{"compound": "ordered MnTe0.5Se0.5", "space_group": "R-3m, No. 166", "method": "DFT (r2SCAN)", "volume [Å^3/atom]": 22.2}
{"compound": "NaN3", "space_group": "R-3m", "method": "hybrid DFT (HSE06)", "volume [Å^3/atom]": 14.9}
{"compound": "Pa-U-Sn compound Pa2USn", "space_group": "P4/mmm, No. 123", "method": "DFT (r2SCAN)", "volume [Å^3/atom]": 24.2}
{"compound": "TiCl2F", "space_group": "Immm, No. 71", "method": "r2SCAN+U", "volume [Å^3/atom]": 21.4}
{"compound": "NaPbFe2O6 (sodium lead iron oxide)", "space_group": "Pc, No. 7", "method": "DFT (r2SCAN)", "volume [Å^3/atom]": 10.5}
{"compound": "PbBiF5 (lead bismuth fluoride)", "space_group": "P4/nmm, No. 129", "method": "r2SCAN+rVV10", "volume [Å^3/atom]": 14.4}
{"compound": "Zr-Nb compound ZrNb3", "space_group": "Fm-3m, No. 225", "method": "DFT (PBE)", "volume [Å^3/atom]": 19.1}
{"compound": "Cr-Be-Al compound CrBe4Al", "space_group": "P3m1, No. 156", "method": "DFT (PBEsol)", "volume [Å^3/atom]": 9.4}
{"compound": "CsSnBr2Cl", "space_group": "Pnma, No. 62", "method": "r2SCAN+rVV10", "volume [Å^3/atom]": 36.5}
{"compound": "CoRuBr6", "space_group": "C2", "method": "r2SCAN+U", "volume [Å^3/atom]": 28.8}
{"compound": "NdPtAl2Si (neodymium platinum aluminum silicide)", "space_group": "I4mm, No. 107", "method": "DFT (PBE)", "volume [Å^3/atom]": 19.2}
{"compound": "Ca3Sn2", "space_group": "P4/mbm", "method": "DFT (r2SCAN)", "volume [Å^3/atom]": 31.5}